| Compound | Space group | System | Theory | Result |
|---|---|---|---|---|
| U2TlSe6 | Immm | (001) plane strained biaxially by +1.2% | PBEsol | distance from uranium to the furthest atom in its first coordination sphere 2.922 Å; lattice strain Δd/d0 of the (001) planes -1.123 % |
| U3O8 | Cmmm | - | PBEsol | distance from uranium to the furthest atom in its first coordination sphere 2.333 Å |